Calculated properties

(010)-oriented Ca<sub>2</sub>Ni surface (Pnma), 7.9 Å thin film by OFR2 => calculated energy gap 0.0 eV
TiW<sub>2</sub>Al<sub>5</sub> (P4/mmm), neutral Al antisite on the W site (next to 12 Al), 32-atom cell, chemical potentials of the pure elements by optB86b-vdW (remark: doubtful: it includes the strain energy of another functional's geometry) => formation energy 0.3 eV
AgCuAl<sub>6</sub> (Fm-3m) by r2SCAN => cell parameter a 7.937 Å
HgSnAs<sub>2</sub> (I-42d), neutral Hg antisite on the As site, 32-atom cell, chemical potentials of the pure elements by r2SCAN => formation energy 1.0 eV
Bi<sub>5</sub>S<sub>7</sub> (C2/m), neutral vacant S site (site 2 of 4), periodic cell with 36 atoms by LDA => electronic density of states near the Fermi level (within about 0.4 eV) 0.139 states/eV per atom
RbKBi<sub>2</sub>O<sub>4</sub> (C2) by HSE06 => shortest interatomic contact 2.064 Å
HfVF6 (Fm-3m), neutral F vacancy, 32-atom cell by PBEsol+U => calculated maximum gap around the Fermi energy 1.133 eV, calculated energy gap between occupied and unoccupied states 1.133 eV
Sc5Co2As (Fmmm), neutral As-on-Co antisite, 32-atom cell by PBEsol => electronic density of states near the Fermi level (within about 0.4 eV) 0.935 states/eV per atom